Crystal & System & Method & Remark & Harmonic wavenumber of the lowest mode in the band [1/cm] & Position of the band's highest-lying mode in the harmonic approximation [1/cm] \\
\hline
Ru(0001), with a quarter layer of O in hcp hollows (2×2) & band of the Ru-F stretch of F bonded to Ru and W (mixed with the skeletal bend at W bonded to five F and O; 2 modes per cell) at the reacting site after the step WF6 → WF5* + F*, 1.0 nm² cell & r²SCAN+rVV10 & such values missed their lab check in r2SCAN+rVV10; the product may have lower forms & 301 & 330 \\